Simulation summary

Crystal & System & Method & Remark & Mean energy of reaction for building up this coverage from zero [eV] \\
\hline
initially bare Mo(110), after adsorbing 4.8 Cl per nm² & reaction Cl(g) → Cl(surface), 0.84 nm² cell & r2SCAN+rVV10 & this method missed its lab check & -4.58 \\